Within harmonic transition-state theory on RPBE//rev-vdW-DF2, SiHOC(CH<sub>3</sub>)(CHC(CH<sub>3</sub>)(O))* → acac* + SiH* on Mo(321) (acac: acetylacetonate) (remark: no saddle, as the path falls straight to the products) is found to have a log10 of the forward rate constant in s⁻¹ (200 °C) of 12.5, a log10 of the forward rate constant in s⁻¹ (300 °C) of 12.5, a log10 of the forward rate constant in s⁻¹ (400 °C) of 12.6 and a log10 of the backward rate constant in s⁻¹ (300 °C, per site at unit coverages) of 8.4. the reaction Rh(MeCp)* + O* → Rh(cyclo[C(CH2)CHCHCHCH])* + OH* on Rh(111) was studied in harmonic transition-state theory on r²SCAN+rVV10//rev-vdW-DF2 (remark: the same calculation in rev-vdW-DF2 missed its lab check on barriers; the barrier may be too low, as DFT didn't follow the whole path; the slab's lower magnetic state isn't used), where its log10 of the forward rate constant in s⁻¹ (200 °C, per site at unit coverages) equals 1.5, its log10 of the forward rate constant in s⁻¹ (300 °C, per site at unit coverages) equals 3.4, its log10 of the forward rate constant in s⁻¹ (400 °C, per site at unit coverages) equals 4.7 and its log10 of the backward rate constant in s⁻¹ (300 °C, per site at unit coverages) equals 2.7.